Simulation summary

## layer of atomic oxygen adsorbed on the silicon-terminated (10-11) face of hexagonal MoSi2, 1.07 nm² cell
r2SCAN+rVV10//rev-vdW-DF2 results
remark: not checked against measurements; the surface itself rearranges; at best metastable in rev-vdW-DF2
integral formation energy per adsorbate at 20.6 nm⁻², referred to gaseous O2: -3.73 eV

## adlayer of RuCp on Ru(10-15), 1.69 nm² cell
RPBE//rev-vdW-DF2 results
remark: not checked against measurements
integral formation energy per adsorbate at 4.1 nm⁻², Ru(s)/CH4(g)/H2(g) references: 6.56 eV

## adlayer of CoCp on Co/Si-terminated CoSi2(110), 1.21 nm² cell
r2SCAN+rVV10//rev-vdW-DF2 results
remark: not checked against measurements; lies above a mixture of thinner and denser layers in rev-vdW-DF2
integral formation energy per adsorbate at 4.1 nm⁻², Co(s)/CH4(g)/H2(g) references: 5.93 eV

## OH-covered Si-terminated C49-TiSi2(021) surface (cell axes a < c < b), 1.36 nm² cell
optB88-vdW//rev-vdW-DF2 results
remark: not checked against measurements; the surface itself rearranges; may be far too high, as forms that rebuild the surface were set aside
integral formation energy per adsorbate at 13.3 nm⁻², H2O(g)/H2(g) references: -1.19 eV

## CN overlayer on Mo(111), 1.2 nm² cell
rev-vdW-DF2 results
remark: the surface itself rearranges; a forced packing, past saturation
Ē_f per adsorbate (θ = 15.8 nm⁻², zero of energy: CH4(g), NH3(g), H2(g)): 2.02 eV
Ē_f per adsorbate (θ = 17.5 nm⁻², zero of energy: CH4(g), NH3(g), H2(g)): 2.29 eV

## an adlayer of SiF on Rh(111), 1.01 nm² cell
rev-vdW-DF2 results
Ē_f per adsorbate (θ = 1.0 nm⁻², zero of energy: HF(g), SiH4(g), H2(g)): -3.14 eV
Ē_f per adsorbate (θ = 4.0 nm⁻², zero of energy: HF(g), SiH4(g), H2(g)): -3.14 eV
Ē_f per adsorbate (θ = 6.0 nm⁻², zero of energy: HF(g), SiH4(g), H2(g)): -3.13 eV
Ē_f per adsorbate (θ = 7.9 nm⁻², zero of energy: HF(g), SiH4(g), H2(g)): -3.11 eV
Ē_f per adsorbate (θ = 9.9 nm⁻², zero of energy: HF(g), SiH4(g), H2(g)): -2.91 eV
Ē_f per adsorbate (θ = 12.9 nm⁻², zero of energy: HF(g), SiH4(g), H2(g)): -2.47 eV

## an adlayer of EtCp on Ir(111), 1.03 nm² cell
optB88-vdW//rev-vdW-DF2 results
remark: not checked against measurements; a forced packing, past saturation
integral formation energy per adsorbate at 3.9 nm⁻², CH4(g)/H2(g) references: 5.99 eV